Calculated properties

* wolframite indium tantalate, +2.25% [100]/[010] shear strain: DFT-r2SCAN energy relative to the unstrained structure 1.436 meV/atom, stress in shear 1.691 GPa